With DFT (PBE), we obtain for a (100) slab of Ru3Co4 in C2/m (12.4 Å film) an electronic DOS in a window of about ±0.2 eV centered on the Fermi energy of 1.632 states/eV per atom.